Computed values

| formula | symmetry | system | functional | magnetization M [μB/atom] |
|---|---|---|---|---|
| CuRb4PBr3 | P-6m2 | under 0.5 GPa pressure | PBEsol | 0.02 |